Task: estimate the LAK result for CPbV$_{3}$ [Cmcm] (at 8 GPa).
Answer: electronic density of states near the Fermi level (within about 0.2 eV) 0.558 states/eV per atom

Q: What does DFT-LDA give for Bi$_{3}$S$_{2}$Te$_{2}$ [C2/m]?
A: The electronic density of states near the Fermi level (within about 0.2 eV) is 0.411 states/eV per atom.

Q: What does DFT (PBEsol) give for Mg$_{2}$PdSr [Cmcm] (at the lattice parameters of SrMg$_{2}$Cu) (remark: doubtful: the k-mesh, or the interpolation on it, may be too coarse)?
A: The electronic density of states near the Fermi level (within about 0.2 eV) is 0.625 states/eV per atom.

Q: What does r2SCAN+rVV10 give for Al$_{4}$Ca$_{2}$In$_{3}$Li [P-4m2] (remark: doubtful)?
A: The electronic density of states near the Fermi level (within about 0.2 eV) is 0.196 states/eV per atom.

Task: estimate the HSE03 result for Nb$_{4}$W$_{5}$ [I4/mmm] (under uniaxial strain of +3.6% in the [110] direction).
Answer: electronic density of states near the Fermi level (within about 0.2 eV) 0.529 states/eV per atom

Task: estimate the HSEsol+SOC result for CeNi [Cmcm].
Answer: electronic density of states near the Fermi level (within about 0.2 eV) 0.656 states/eV per atom and average v$_{F}$ 2.774 10⁵ m/s

Task: estimate the DFT (r2SCAN) result for B2 RuGa [Pm-3m] (+1.5% biaxial strain in the (001) plane, other dimensions held).
Answer: electronic density of states near the Fermi level (within about 0.2 eV) 0.873 states/eV per atom, average v$_{F}$ 4.936 10⁵ m/s, energy relative to the unstrained structure 8.666 meV atom⁻¹ and mean in-plane stress σ$_{∥}$ (positive = tensile) 6.855 GPa

Task: estimate the SCAN+rVV10 result for AgO$_{2}$Tl [R-3m] (+1.2% isotropic strain within the (11-20) plane).
Answer: electronic density of states near the Fermi level (within about 0.2 eV) 0.229 states/eV per atom and average v$_{F}$ 2.213 10⁵ m/s